First-principles data

crystal & case & method & VBM depth below vacuum [eV] \\
\hline
CaMgSb2 & (100) film, about 9 Å thick ({100} on the underlying tetragonal axes) & HSE06 & 3.90 \\